r2SCAN ΔSCF on r2SCAN+rVV10 geometries gives an N atom (in C9H17N2Zr; bonded to 2 C and Zr, and to Hf of the surface; one of 2 alike) of the adsorbed product of the step O-H* + ZrCp(NMe2)3 → O-Zr(C5H5)(NMe2)2* + HNMe2 on hydroxylated (1̄11) surface of monoclinic HfO₂ with 2.3 terminal and 2.3 bridging OH groups per nm² (adsorbed at an areal density of 0.76/nm²) (remark: its lab check passed, but had no case like this; the product may have lower forms) a N 1s binding energy (referenced to the vacuum level of the adsorbate-free surface, calibrated to one measured line) of 403.02 eV. HSE06 ΔSCF on r2SCAN+rVV10 geometries gives an N atom (bonded to 2 C and Hf, and to Al of the surface) of intact adsorbed Hf(NMe2)4 on AlN(10-10), with one F on each top Al and one H on each top N (adsorbed at an areal density of 1.08/nm²) (remark: its lab check passed, but had no case like this) a N 1s binding energy (referenced to the vacuum level of the adsorbate-free surface, calibrated to one measured line) of 404.16 eV and a nitrogen 1s core-electron binding energy shift (ΔCEBE) from the same level in the substrate of 0.59 eV. r2SCAN ΔSCF on r2SCAN+rVV10 geometries predicts that an N atom (in a molecule with no bond to the surface; bonded to 2 C and Si; accepting an H bond from O; one of 2 alike) of intact adsorbed SiH2(NMe2)2 on silanol-terminated SiO₂ (α-cristobalite, (101) face) with 4.9 single ≡Si–OH sites per nm² (adsorbed at an areal density of 0.61/nm²) (remark: its lab check passed, but had no case like this) has a N 1s binding energy (referenced to the vacuum level of the adsorbate-free surface, calibrated to one measured line) of 404.69 eV. HSE06 ΔSCF on r2SCAN+rVV10 geometries predicts that an N atom (in C12H30N3Ti; bonded to 2 C and Ti; one of 3 alike) of the adsorbed product of the step O-H* + Ti(NEt2)4 → O-Ti(NEt2)3* + HNEt2 on hydroxylated anatase TiO2(001), with 4.7 terminal OH per nm² (coverage 0.78 per nm²) (remark: its lab check passed, but had no case like this; the real surface's full reconstruction is left out; the product may have lower forms) has a N 1s binding energy (referenced to the vacuum level of the adsorbate-free surface, calibrated to one measured line) of 402.70 eV. r2SCAN ΔSCF on r2SCAN+rVV10 geometries gives an N atom (in C2H6N; bonded to 2 C, and to 2 W of the surface) of the adsorbed product of the step Ti(NMe2)4 → Ti(NMe2)3* + NMe2* on W(110) slab with a p(2×1) array of O adatoms in threefold-coordinated hollows (½ monolayer) (adsorbed at an areal density of 0.88/nm²) (remark: its lab check passed, but had no case like this; the product may have lower forms) an E_B(N 1s) (E_F = 0, calibrated to one experimental line) of 398.45 eV. r2SCAN ΔSCF on r2SCAN+rVV10 geometries predicts that an N atom (in C10H24N3W; bonded to 2 C and W, and to Ti of the surface) of the adsorbed product of the step W(NtBu)2(NMe2)2 → W(NtBu)2(NMe2)* + NMe2* on bare TiN (100) substrate (adsorbed at an areal density of 0.86/nm²) (remark: its lab check passed, but had no case like this; the product may have lower forms) has an E_B(N 1s) (E_F = 0, calibrated to one experimental line) of 399.22 eV, a nitrogen 1s core-electron binding energy shift (ΔCEBE) from the same level in the substrate of 2.00 eV, a N 1s core-level shift excluding final-state screening, relative to the same line of the substrate of 1.06 eV and a screening component of the substrate-referenced nitrogen 1s binding-energy shift of 0.94 eV. PBEsol ΔSCF on r2SCAN+rVV10 geometries gives a surface N atom (bonded to 2 H and Si, and to Fe of the adsorbate; donating an H bond to N; level with the adsorbate-free surface's top heavy atom) beside the adsorbed product of the step Fe(CO)5 → Fe(CO)4* + CO on NH₂- and NH-covered beta-phase Si₃N₄(0001) (6.0 and 6.0 per nm², respectively) (adsorbed at an areal density of 0.67/nm²) (remark: its lab check passed, but had no case like this; the product may have lower forms; less sure, as electrons probably drifted into a level that the hole pulls down) a N 1s binding energy (referenced to the vacuum level of the adsorbate-free surface, calibrated to one measured line) of 402.68 eV and a nitrogen 1s core-electron binding energy shift (ΔCEBE) from the same level in the substrate of 2.13 eV. HSE06 ΔSCF on r2SCAN+rVV10 geometries gives an N atom (in C6H18N3Ti; bonded to 2 C and Ti, and to Ge of the surface) of the adsorbed product of the step Ti(NMe2)4 → Ti(NMe2)3* + NMe2* on unpassivated germanium (100) in the p(2×2) tilted-dimer structure (adsorbed at an areal density of 0.78/nm²) (remark: its lab check passed, but had no case like this; the product may have lower forms) a N 1s binding energy (referenced to the vacuum level of the adsorbate-free surface, calibrated to one measured line) of 403.91 eV. HSE06 ΔSCF on r2SCAN+rVV10 geometries gives an N atom (bonded to 2 C and Si, and to Al of the surface; N-C 1.50 Å, N-Si 1.82 Å, N-surface Al 2.10 Å) of intact adsorbed SiMe2(NMe2)2 on a-Al₂O₃ with F coverage of 7.2 nm⁻² (adsorbed at an areal density of 0.90/nm²) (remark: its lab check passed, but had no case like this; one small patch, and a learned potential made the glass; the surface is metastable, as it has a lower form) a N 1s binding energy (referenced to the vacuum level of the adsorbate-free surface, calibrated to one measured line) of 406.71 eV. PBEsol ΔSCF on HSE06 geometries gives an added N atom (bonded to 1 O at 1.50 Å, 1 Si at 1.74 Å and 1 In at 2.12 Å; 1.6 Å into the amorphous SiO2 from the interface) at an O vacancy with added N (charge +1; 1.6 Å into the amorphous SiO2 from the interface) in a stack of amorphous InGaZnO₄ with an amorphous SiO₂ overlayer (model #2) (remark: atoms' shifts narrowly missed their lab check; one small model of the interface; a final state kept from drawing electrons into an empty level) a N 1s core-level binding energy referenced to the a-InGaZnO₄ VBM (calibrated against one experimental line) of 397.90 eV. r2SCAN ΔSCF on r2SCAN+rVV10 geometries gives an N atom (in a molecule with no bond to the surface; bonded to 2 H and N; accepting an H bond from O; one of 2 alike) of intact adsorbed N2H4 on Si(100)(2×1) with 0.5 ML OH and 0.5 ML H paired on each dimer, with OH confined to one side of the row (adsorbed at an areal density of 0.85/nm²) (remark: the surface is metastable, as it has a lower form) a N 1s binding energy (referenced to the vacuum level of the adsorbate-free surface, calibrated to one measured line) of 405.61 eV. HSE06 ΔSCF on r2SCAN+rVV10 geometries gives an N atom (bonded to 2 C and Hf, and to Zr of the surface; one of 2 alike) of intact adsorbed Hf(NMe2)4 on (1̄11)-oriented monoclinic ZrO₂ after surface hydroxylation (4.5 × 10¹⁴ OH/cm² in bridging sites) (adsorbed at an areal density of 0.75/nm²) (remark: its lab check passed, but had no case like this; a bond of the surface opens) a N 1s binding energy (referenced to the vacuum level of the adsorbate-free surface, calibrated to one measured line) of 402.48 eV.